Simulation summary

Q: What does HSE06-D3(BJ)//r2SCAN+rVV10 give for the etch step (*N)2SiF2 + HF(g) + NH3(g) → (*N)SiF3 + *NH + NH3(g) (HF breaking the Si-N back bond, with NH3 as the proton's relay; once the site has reacted with 1 HF) on amorphous Si3N4 with F and NH surface densities of 4.3 and 4.3 nm⁻², respectively (at the Si that starts bonded to F at 1.58, F at 1.58, N at 1.72 and N at 1.74 Å, whose 1.72 Å bond breaks, 1.16 nm² cell) (remark: r2SCAN+rVV10 missed its lab check on barriers; a higher saddle may lie on the way; its edge-sharing tetrahedra may be unusually reactive; one patch of a glass that a learned potential made; one site of one small amorphous model; the surface is metastable, as it has a lower form)?
A: The E(TS) − E(separated reactants) is -0.35 eV and the backward barrier from the surface-bound products is 1.00 eV.

Q: What does ωB97M-V//r2SCAN+rVV10 give for the reaction HfCl4 → HfCl3* + Cl* at a full inhibitor layer of acetic acid (bound by AcOH + OH* → C2H3O2* + H2O; 6.7 per nm²) on amorphous HfO2 with 6.7 OH per nm² (1.19 nm² cell) (remark: not checked against measurements; from a constrained structure, not a true saddle; one patch of a glass that a learned potential made; other bonds change too)?
A: The apparent barrier (transition state vs. separated reactants) is 2.28 eV, the E_TS − E_IS, with the adsorbed state as initial state (IS) is 3.95 eV and the inhibitor-induced shift in transition-state energy (inhibited minus uninhibited surface, each at its best site) is 4.83 eV.

Task: estimate the rev-vdW-DF2//r2SCAN+rVV10 result for the reaction [C6H5N]H* + Ru(EtCp)(NC4H4) → [C6H5N]Ru(NC4H4)* + EtCpH (Ru(EtCp)(NC4H4) = (ethylcyclopentadienyl)(pyrrolyl)ruthenium) at a full inhibitor layer of aniline (bound by aniline → C6H6N* + ½ H2; 1.9 per nm²) on bare (0001) face of ruthenium (1.57 nm² cell) (remark: not checked against measurements; a higher saddle may lie on the way; other bonds change too).
Answer: apparent barrier (transition state vs. separated reactants) 0.28 eV and E_TS − E_IS, with the adsorbed state as initial state (IS) 1.82 eV

Task: estimate the PBE0-D3(BJ) on r2SCAN+rVV10 geometries result for the reaction Ge-O + H2O → Ge-OH + H-O of one molecule with one Ge-O bond in glassy GeO2 (at one 1.75 Å bond picked for a low transition state, with the attacked Ge bonded to 4 O, and the leaving O to 2 Ge at an angle of 126° to the bond) (remark: barely checked against measurements; a learned potential made the glass; probably about 0.2 eV too low, to judge by coupled cluster on molecules).
Answer: TS energy (relative to the isolated molecule and bare glass) 0.03 eV and reaction barrier measured from the molecule's most stable state beside the bond 0.64 eV

Q: What does rev-vdW-DF2//r2SCAN+rVV10 give for the reaction C3H8(g) → CH(CH3)2* + H* (dissociative adsorption) at two neighbouring top atoms (bare Si and bare Si) on otherwise hydrogen-covered 4H-SiC(0001) (0.98 nm² cell) (remark: r2SCAN+rVV10 missed its lab check on barriers; a higher saddle may lie on the way; a spin crossing wasn't calculated; its electronic state is in doubt)?
A: The apparent activation energy (TS relative to the separated reactants) is 0.38 eV.

Task: estimate the rev-vdW-DF2//r2SCAN+rVV10 result for the reaction [C6H5N]H* + Hf(NMe2)4 → [C6H5N]Hf(NMe2)3* + HNMe2 (Hf(NMe2)4 = tetrakis(dimethylamido)hafnium) at a full inhibitor layer of aniline (bound by aniline + OH* → C6H6N* + H2O; 3.6 per nm²) on OH-covered wurtzite CoO(0001) (5.7 bridging OH/nm²) as a model for the native oxide on Co (1.40 nm² cell) (remark: not checked against measurements; this method nearly closes the oxide's gap).
Answer: apparent barrier (transition state vs. separated reactants) 1.77 eV, E_TS − E_IS, with the adsorbed state as initial state (IS) 2.42 eV, energy of the adsorbed products relative to the separated reactants 1.77 eV and reaction energy from the separated reactants to the separated products 1.32 eV

Q: What does rev-vdW-DF2 on r2SCAN+rVV10 geometries give for the reaction Si-CH3 + CH3OH → Si-OCH3 + CH4 of one molecule with one Si-CH3 bond in hydrogenated amorphous silicon carbonitride (SiCN:H) with 39% H (modelled as Si36N22C28H54) (at one 1.87 Å bond picked for a low transition state, with the attacked Si bonded to 2 N and 2 C, and the leaving C to 3 H and 1 Si at angles of 109°, 110° and 114° to the bond) (remark: barely checked against measurements; the glass is a bond-switching model; probably about 0.2 eV too low, to judge by coupled cluster on molecules)?
A: The TS energy (relative to the isolated molecule and bare glass) is 1.20 eV and the reaction barrier measured from the molecule's most stable state beside the bond is 1.53 eV.

Q: What does optB88-vdW//r2SCAN+rVV10 give for the reaction [C2H3O2]* + Mo(cht)(CO)3 → [C2H3O2]Mo(cht)(CO)2* + CO (Mo(cht)(CO)3 = tricarbonyl(cycloheptatriene)molybdenum) at a full inhibitor layer of acetic acid (bound by AcOH + OH* → C2H3O2* + H2O; 5.4 per nm²) on OH-terminated amorphous Al2O3 (7.2 OH nm⁻²) (1.11 nm² cell) (remark: not checked against measurements; an unconfirmed saddle; one patch of a glass that a learned potential made; the reference layer relaxed to a lower form; the slab has a lower form)?
A: The apparent barrier (transition state vs. separated reactants) is 0.81 eV and the E_TS − E_IS, with the adsorbed state as initial state (IS) is 1.70 eV.

Q: What does rev-vdW-DF2//r2SCAN+rVV10 give for the reaction Hf(NEtMe)4 → C12H31HfN4* + H* (by C-H scission; Hf(NEtMe)4 = tetrakis(ethylmethylamido)hafnium) at a full inhibitor layer of 3-hexyne (bound by hexyne → C6H9* + ½ H2; 3.4 per nm²), less one molecule per cell, on bare (110) face of tungsten (1.48 nm² cell) (remark: not checked against measurements)?
A: The apparent barrier (transition state vs. separated reactants) is -0.03 eV, the E_TS − E_IS, with the adsorbed state as initial state (IS) is 0.82 eV, the inhibitor-induced shift in transition-state energy (inhibited minus uninhibited surface, each at its best site) is 2.80 eV and the energy of the adsorbed products relative to the separated reactants is -1.23 eV.

Q: What does r2SCAN+rVV10 give for the reaction Zr(NMe2)4 → Zr(NMe2)3* + NMe2* (Zr(NMe2)4 = tetrakis(dimethylamido)zirconium) at a full inhibitor layer of acetic acid (bound by AcOH → C2H3O2* + ½ H2; 6.7 per nm²), less one molecule per cell, on bare Cu(111) (1.48 nm² cell) (remark: not checked against measurements; a higher saddle may lie on the way; the inhibitors move aside, over an unknown barrier; the top may be a constrained point on the way into the layer)?
A: The apparent barrier (transition state vs. separated reactants) is -0.83 eV, the E_TS − E_IS, with the adsorbed state as initial state (IS) is 0.08 eV and the inhibitor-induced shift in transition-state energy (inhibited minus uninhibited surface, each at its best site) is 0.67 eV.

Q: What does r2SCAN+rVV10 give for the reaction MoCl5 → MoCl4* + Cl* at a full inhibitor layer of acetylacetone (enol) (bound by Hacac → C5H7O2* + ½ H2; 2.7 per nm²) on bare (0001) face of cobalt (1.47 nm² cell) (remark: not checked against measurements; the top may be a constrained point on the way into the layer)?
A: The apparent barrier (transition state vs. separated reactants) is -1.48 eV.

Task: estimate the r2SCAN+rVV10 result for the reaction HfCl4 → HfCl4* (between the inhibitors) at a full inhibitor layer of (dimethylamino)trimethylsilane (bound by SiMe3(NMe2) → SiC5H14N* + ½ H2; 2.0 per nm²) on bare (110) face of molybdenum (1.54 nm² cell) (remark: not checked against measurements; the inhibitors move aside, over an unknown barrier; the top may be a constrained point on the way into the layer).
Answer: apparent barrier (transition state vs. separated reactants) -0.25 eV and E_TS − E_IS, with the adsorbed state as initial state (IS) 0.21 eV

Task: estimate the r2SCAN+rVV10 result for the reaction Ru(EtCp)(dmpd) → Ru(EtCp)* + dmpd* (Ru(EtCp)(dmpd) = (2,4-dimethylpentadienyl)(ethylcyclopentadienyl)ruthenium) at a full inhibitor layer of acetylacetone (enol) (bound by Hacac → C5H7O2* + ½ H2; 3.4 per nm²) on pristine TiN(100) (1.78 nm² cell) (remark: not checked against measurements; a surface atom is drawn up, over an unknown barrier; from a constrained structure, not a true saddle; its electronic state is in doubt).
Answer: apparent barrier (transition state vs. separated reactants) 6.58 eV, E_TS − E_IS, with the adsorbed state as initial state (IS) 7.19 eV and inhibitor-induced shift in transition-state energy (inhibited minus uninhibited surface, each at its best site) 6.50 eV

Task: estimate the ωB97M-V//r2SCAN+rVV10 result for the reaction O-H* + Mo(PhEt)2 → O-Mo(PhEt)(PhEt·H)* (Mo(PhEt)2 = bis(ethylbenzene)molybdenum) at a full inhibitor layer of bis(dimethylamino)dimethylsilane (bound by SiMe2(NMe2)2 + H* → SiC4H12N* + C2H7N; 2.1 per nm²) on OH-terminated amorphous SiO2 (4.1 OH nm⁻²) (1.45 nm² cell) (remark: not checked against measurements; one patch of a glass that a learned potential made; the slab has a lower form).
Answer: apparent barrier (transition state vs. separated reactants) 1.59 eV, E_TS − E_IS, with the adsorbed state as initial state (IS) 2.60 eV and energy of the adsorbed products relative to the separated reactants 0.43 eV

Q: What does PBE0-D3(BJ) on r2SCAN+rVV10 geometries give for the reaction Si-N + NH3 → Si-NH2 + H-N of one molecule with one Si-N bond in a-SiN:H ([H] = 20 at.%, cell composition Si44N62H26) (at one 1.79 Å bond picked for a low transition state and for a low product, with the attacked Si bonded to 1 H and 3 N, and the leaving N to 1 H and 2 Si at angles of 109° and 136° to the bond) (remark: barely checked against measurements; the glass is a bond-switching model; probably about 0.2 eV too low, to judge by coupled cluster on molecules; includes a lasting rearrangement of the glass)?
A: The TS energy (relative to the isolated molecule and bare glass) is 0.09 eV.

Q: What does rev-vdW-DF2 on r2SCAN+rVV10 geometries give for the reaction Si-O + HF → Si-F + H-O of one molecule with one Si-O bond in glassy Zn2SiO4 (at one 1.64 Å bond picked for a low transition state, with the attacked Si bonded to 4 O, and the leaving O to 1 Si and 2 Zn at angles of 108° and 125° to the bond) (remark: barely checked against measurements; a learned potential made the glass; other bonds change too; probably about 0.2 eV too low, to judge by coupled cluster on molecules; the search is unsure in glasses with a metal; includes a lasting rearrangement of the glass; a higher saddle may lie on the way)?
A: The TS energy (relative to the isolated molecule and bare glass) is -0.23 eV.

Q: What does r2SCAN on r2SCAN+rVV10 geometries give for the reaction La-O + H2O → La-OH + H-O of one molecule with one La-O bond in glassy La2Si2O7 (at one 2.64 Å bond picked as typical, with the attacked La bonded to 8 O, and the leaving O to 1 Si and 3 La at angles of 94°, 98° and 113° to the bond) (remark: barely checked against measurements; a learned potential made the glass; other bonds change too; probably about 0.2 eV too low, to judge by coupled cluster on molecules; the search is unsure in glasses with a metal; the attacked bond doesn't fully break; a higher saddle may lie on the way)?
A: The TS energy (relative to the isolated molecule and bare glass) is 0.57 eV and the reaction barrier measured from the molecule's most stable state beside the bond is 1.26 eV.

Task: estimate the rev-vdW-DF2 on r2SCAN+rVV10 geometries result for the reaction Mg-O + H2O → Mg-OH + H-O of one molecule with one Mg-O bond in glassy CaMgSi2O6 (at one 1.91 Å bond picked as typical, with the attacked Mg bonded to 4 O, and the leaving O to 1 Si, 1 Mg and 1 Ca at angles of 98° and 142° to the bond) (remark: barely checked against measurements; a learned potential made the glass; other bonds change too; probably about 0.2 eV too low, to judge by coupled cluster on molecules; the search is unsure in glasses with a metal; the attacked bond doesn't fully break).
Answer: TS energy (relative to the isolated molecule and bare glass) 1.37 eV

Q: What does rev-vdW-DF2//r2SCAN+rVV10 give for the reaction Hf(NMe2)4 → Hf(NMe2)3* + NMe2* (Hf(NMe2)4 = tetrakis(dimethylamido)hafnium) at a full inhibitor layer of aniline (bound by aniline → C6H6N* + H*; 4.5 per nm²), less one molecule per cell, on clean TiSi2(001) with the C54 structure (1.57 nm² cell) (remark: not checked against measurements; other bonds change too; the slab has a lower form)?
A: The apparent barrier (transition state vs. separated reactants) is 1.02 eV, the E_TS − E_IS, with the adsorbed state as initial state (IS) is 1.81 eV, the inhibitor-induced shift in transition-state energy (inhibited minus uninhibited surface, each at its best site) is 3.64 eV and the energy of the adsorbed products relative to the separated reactants is 0.20 eV.

Q: What does rev-vdW-DF2 on r2SCAN+rVV10 geometries give for the reaction Si-N + H2 → Si-H + H-N of one molecule with one Si-N bond in amorphous SiOCN with 11 at.% H (Si40O40N18C10H14 model) (lowest found in a search over such bonds) (remark: barely checked against measurements; the glass is a bond-switching model; probably about 0.2 eV too low, to judge by coupled cluster on molecules)?
A: The TS energy (relative to the isolated molecule and bare glass) is 1.76 eV.

Q: What does r2SCAN+rVV10 give for the reaction Zr(NMe2)4 → Zr(NMe2)3* + NMe2* (with further changes of bonds; Zr(NMe2)4 = tetrakis(dimethylamido)zirconium) on m-ZrO2(-111) hydroxylated with 4.5 bridging OH nm⁻² (1.33 nm² cell) (remark: this method missed its lab check on barriers; a lower path may exist)?
A: The apparent barrier (transition state vs. separated reactants) is -1.64 eV.

Task: estimate the r2SCAN on r2SCAN+rVV10 geometries result for the reaction Si-O + NH3 → Si-NH2 + H-O of one molecule with one Si-O bond in glassy MgSiO3 (at one 1.65 Å bond picked for a low transition state, with the attacked Si bonded to 4 O, and the leaving O to 1 Si and 2 Mg at angles of 93° and 113° to the bond) (remark: barely checked against measurements; a learned potential made the glass; other bonds change too; probably about 0.2 eV too low, to judge by coupled cluster on molecules; the search is unsure in glasses with a metal; the highest of 2 saddles).
Answer: TS energy (relative to the isolated molecule and bare glass) 1.23 eV

Q: What does r2SCAN+rVV10 give for the reaction O-H* + MoCl5 → O-MoCl4* + HCl at a full inhibitor layer of bis(dimethylamino)dimethylsilane (bound by SiMe2(NMe2)2 + H* → SiC4H12N* + C2H7N; 2.0 per nm²), less one molecule per cell, on OH-terminated amorphous TiO2 (4.1 OH nm⁻²) (1.46 nm² cell) (remark: not checked against measurements; one patch of a glass that a learned potential made)?
A: The apparent barrier (transition state vs. separated reactants) is -0.48 eV, the E_TS − E_IS, with the adsorbed state as initial state (IS) is 1.06 eV, the inhibitor-induced shift in transition-state energy (inhibited minus uninhibited surface, each at its best site) is 0.50 eV, the energy of the adsorbed products relative to the separated reactants is -1.37 eV and the reaction energy from the separated reactants to the separated products is -0.92 eV.

Task: estimate the r2SCAN+rVV10 result for the reaction Si-CH3 + HF → Si-F + CH4 of one molecule with one Si-CH3 bond in OSG network (SiCOH) of composition Si30C10O55H30 with a third as many CH3 groups as silicon atoms (at one 1.83 Å bond picked for a low transition state, with the attacked Si bonded to 3 O and 1 C, and the leaving C to 3 H and 1 Si at angles of 109°, 111° and 113° to the bond) (remark: barely checked against measurements; the glass is a bond-switching model; probably about 0.2 eV too low, to judge by coupled cluster on molecules).
Answer: TS energy (relative to the isolated molecule and bare glass) 1.27 eV and reaction barrier measured from the molecule's most stable state beside the bond 1.59 eV

Q: What does r2SCAN on r2SCAN+rVV10 geometries give for the reaction Si-O + H2O → Si-OH + H-O of one molecule with one Si-O bond in borophosphosilicate glass with three B and two P to 14 Si (modelled as Si28B6P4O75) (at one 1.64 Å bond picked as typical, with the attacked Si bonded to 4 O, and the leaving O to 2 Si at an angle of 128° to the bond) (remark: barely checked against measurements; the glass is a bond-switching model; probably about 0.2 eV too low, to judge by coupled cluster on molecules; a higher saddle may lie on the way)?
A: The TS energy (relative to the isolated molecule and bare glass) is 1.37 eV and the reaction barrier measured from the molecule's most stable state beside the bond is 1.71 eV.

Q: What does HSE06-D3(BJ)//r2SCAN+rVV10 give for the etch step (*Si)GeCl3 + Cl(g) → *Si• + GeCl4(g) (Cl• breaking the last Ge-Si back bond, from the Ge side; once the site has reacted with 2 Cl2; Ge in place of the reacting Si atom) on silicon (100)-(2×1) with a single chlorine on each dimer atom (1.18 nm² cell) (remark: this method missed its lab check on barriers; a lower path may exist; includes the strain of a crowded layer; semilocal DFT tends to lower or remove radicals' barriers; without the halogen atom's spin-orbit coupling)?
A: The energy of the transition state relative to the isolated reactants is 0.26 eV.

Q: What does ωB97M-V//r2SCAN+rVV10 give for the reaction C4H9S* + H2 → BuSH + H* at a full inhibitor layer of butanethiol (bound by BuSH + OH* → C4H9S* + H2O; 5.6 per nm²) on Cu2O(100) surface bearing 5.6 bridging OH groups per nm², representing the native oxide of copper (1.43 nm² cell) (remark: r2SCAN+rVV10 missed its lab check on layers' densities and losses; a higher saddle may lie on the way)?
A: The apparent barrier (transition state vs. separated reactants) is 2.12 eV and the largest on-path barrier, referenced to a local minimum along the path is 1.61 eV.

Q: What does rev-vdW-DF2 on r2SCAN+rVV10 geometries give for the reaction Si-O + HCl → Si-Cl + H-O of one molecule with one Si-O bond in porous organosilicate glass (SiCOH) with a CH3:Si ratio of 2:3 (Si27C18O45H54 model) (mean over 3 typical bonds) (remark: barely checked against measurements; the glass is a bond-switching model; probably about 0.2 eV too low, to judge by coupled cluster on molecules)?
A: The TS energy (relative to the isolated molecule and bare glass) is 1.16 eV and the reaction barrier measured from the molecule's most stable state beside the bond is 1.54 eV.